1. tetragonal La-Co-Pb compound La6Co13Pb (I4/mcm): DFT (r2SCAN) magnetic moment 1.04 μB per atom